First-principles data

compound, symmetry, system, method, surface energy γ̄ (mean of top and bottom surfaces) [J m⁻²], mean direction-averaged surface stress (tensile positive) [N/m]
(11-20)-oriented ScPtIn surface, "P-62m, hexagonal", "outermost layer Sc, subsurface 3 Pt and, on the other side, outermost layer 2 Sc, subsurface In", r2SCAN, 1.51, -0.1